Simulation summary

formula & symmetry & theory & remark & mixing energy relative to Ti$_{4}$N and Hf$_{4}$N in the Cmmm structure [meV/atom] \\
\hline
orthorhombic hafnium titanium nitride (HfTi$_{3}$N) & Amm2, no. 38 & r²SCAN+rVV10+SOC & doubtful: the cell and its end members may not have kept one structure & 33.17 \\